Q: What does optB88-vdW//r2SCAN+rVV10 give for H2O adsorbed on a full inhibitor layer of ethanol (bound by EtOH + OH* → C2H5O* + H2O; 3.4 per nm²) on amorphous SiO2 with 4.1 OH per nm² (1.45 nm² cell) (remark: r2SCAN+rVV10 missed its lab check on layers' densities and losses; one patch of a glass that a learned potential made; the slab has a lower form)?
A: The molecular E_ads, negative for exothermic adsorption is -0.61 eV.